Crystal  Symmetry  System  Functional  Relative energy E_rel (reference: P2 ordering) [meV atom⁻¹]
GaSiGe2  P1  P1 order with 50% unlike pairs  MACE-MPA-0 (machine-learned potential)  -14.45